formula  symmetry  case  theory  remark  result
(111) stannite BeCu2S4Sn surface  -  -  r2SCAN  may be polar  surface energy σ 0.54 J m⁻²
GaSbO4 (gallium antimonate)  P2/c  -  r2SCAN  -  formation energy from the elements -1.78 eV per atom
ordered Hg0.5Zn0.5BeTe2  I-4  -  G0W0@r2SCAN (with r2SCAN's spin-orbit coupling added)  -  calculated direct bandgap Eg,dir (G0W0 with SOC) 2.27 eV; calculated minimum direct gap minus fundamental gap from G0W0 with spin-orbit coupling 0.07 eV
BiO4Re  Cmcm  -  r2SCAN  -  formation energy from the elements -1.58 eV per atom
Hf2CuZnGe2  Immm  (112) surface, slab: large  r2SCAN  -  r²SCAN ΔE_ads(H) -0.35 eV
(10-1) CaFNaO4SiSr surface  P2_1/c  -  r2SCAN  -  surface energy σ 0.80 J m⁻²
Al3Co5  Cmmm  -  r2SCAN  -  ΔE for the lowest-energy site swap of two unlike atoms 0.05 eV
Ti4V2C5  C2/m  -  r2SCAN  -  calculated band gap Eg 0.00 eV
CuMg23Mo7N32Re  Cm  -  r2SCANh  -  calculated band gap with SOC 2.53 eV
Be21GeTe28Zn6  R3  -  r2SCAN  -  calculated band gap with SOC 1.36 eV
Tl2Ag2TiTe4  P42/mcm  -  r2SCAN  -  formation energy from the elements -0.46 eV per atom
Ca2MgIrO6  P21/c  -  r2SCAN  -  largest atom-resolved magnetic moment 1.14 Bohr magnetons; saturation magnetization 0.00 T; FM stabilisation energy against the most favourable competing order -53 meV per magnetic atom
La5Th3Ge6  R3  (4-3-11) surface  r2SCAN  -  surface energy σ 1.09 J m⁻²
HfMnSi  Pnma  -  r2SCAN  -  largest atom-resolved magnetic moment 3.06 Bohr magnetons; saturation magnetization 0.00 T; magnitude of the spin polarisation P at the Fermi energy 0.00 %; FM stabilisation energy against the most favourable competing order -65 meV per magnetic atom
B6GeLi  Cmce  -  DD-r2SCANH with spin-orbit coupling  -  DD-r²SCANH Eg(min. direct) − Eg(fundamental) 0.52 eV
Cs4H6S3Se3Sn  R3c  -  HSE06  -  formation energy from the elements -0.66 eV per atom
Ba3Al3TaSi2O14  P321  interstitial H  derived from HSE06, and from the study of a defect (r2SCAN, against HSE06's band edges)  -  defect formation energy of hydrogen in the +1 charge state at the hydrogen donor transition level 2.12 eV
Ag2S12W5  P2  -  r2SCAN+rVV10  -  calculated density 6.05 g cm⁻³; ΔE vs. competing phases 73 meV per atom; cohesive energy 5.16 eV per atom
ordered Mg0.5Zn0.5O  Pmmn  -  r2SCAN+rVV10  -  calculated density 5.35 g cm⁻³; ΔE vs. competing phases 37 meV per atom; cohesive energy 4.61 eV per atom
Ge20RuTe2  P-3m1  -  r2SCAN+rVV10  -  atomic volume 23.0 Å^3/atom
Ba9F2Hf6O23Sc2  I4/mmm  -  r2SCAN  -  calculated density 7.32 g cm⁻³; ΔE vs. competing phases 19 meV per atom; cohesive energy 6.77 eV per atom
(10-12) CaO6SiTe surface  P6_322  -  r2SCAN  -  surface energy σ 1.09 J m⁻²
C3WZr2  C2/m  dilute solid solution of copper  r2SCAN  -  solution enthalpy ΔH_sol of copper 2.23 eV; enthalpy of solution of Cu at saturation 2.23 eV; Cu solute misfit volume ΔV 9.3 Å3; excess of the dissolution enthalpy at saturation over its element-referenced value 0.00 eV
Cl5K3Sn  P2_1/c  -  r2SCAN  -  formation energy from the elements -1.85 eV per atom
Li2Si2O5 (lithium disilicate)  Ccc2  -  HSE06  -  calculated band gap Eg 7.13 eV
Cs2GeSe3  C2/m  -  r2SCAN+rVV10  -  bulk modulus B0 15 GPa
CaMg15O16  Pmma  -  HSE06 (on a learned potential's structures, which DFT didn't relax again where its forces were small, with any size correction from that potential's own relaxations, and in HSE06's lattice)  -  HSE06 migration barrier of interstitial H along the lowest-energy path 0.37 eV
Cu2O5Y2  Pnma  -  r2SCAN+U  -  bulk modulus B0 117 GPa
F6Mg2Ru  P4_2/mnm  neutral missing ruthenium atom, Ru-rich regime  r2SCAN  -  formation energy E_f -1.87 eV
Co4HfSi2  P4_2/mnm  -  r2SCAN  -  formation energy from the elements -0.45 eV per atom
thortveitite-type scandium disilicate  -  -  G0W0@r2SCAN  -  calculated electronic energy gap Eg in the G0W0 approximation 7.80 eV
Ba2CeN4Nb  P4mm  -  r2SCAN  the magnetic order is undecided  total magnetic moment per atom 0.00 μ_B/atom